DFT results

bare α-Al₂O₃ (0001) substrate, surface Al atom (bonded to 3 O, and to C of the adsorbate; 0.4 Å above the adsorbate-free surface's top heavy atom) beside intact adsorbed ZrCp(NMe2)3, at a coverage of 0.73/nm² by PBEsol ΔSCF on r²SCAN+rVV10 geometries (remark: its lab check passed, but had no case like this; partly dissociated, with a bond stretched by over 18%; its calibration, in a metal, may not carry over; at best metastable, as a reacted form is lower) -> Al 2p3/2 core-level binding energy (CLBE, from the surface's pre-adsorption vacuum level, aligned to one measured peak) 78.15 eV
clean RuAl(110), surface Al atom (bonded to 6 Ru and 3 Al, and to 2 C and Cr of the adsorbate; 0.1 Å below the adsorbate-free surface's top heavy atom; one of 2 alike) beside intact adsorbed Cr(CO)6, at a coverage of 1.00/nm² by RPBE ΔSCF on r²SCAN+rVV10 geometries (remark: its lab check passed, but had no case like this; its calibration, in a metal, may not carry over; at best metastable, as a reacted form is lower) -> binding energy Eb of the aluminum 2p3/2 level with respect to the Fermi energy after calibration to one experimental line 72.39 eV